r2SCAN+SOC gives the (11-20) surface of CoNiCu2 (space group R-3m) (3.7 Å film) an E_vac − E_F of 4.5 eV.

PBEsol predicts that a (001) slab of WMo₄Ge₁₀ (tungsten molybdenum germanide) (space group Fmmm, No. 69) (11.7-Å-thick slab) has an E_vac − E_F of 4.4 eV.